DFT results

Al1 B2 Ga1 In1 N5 (space group Cm, no. 8), -2.4% biaxial strain in the (001) plane, other dimensions held by GW (G₀W₀@r²SCAN) → theoretical smallest direct gap 3.497 eV
Al1 Bi1 Ca2 O6 (space group R3, no. 146) by DSH → theoretical smallest direct gap 4.762 eV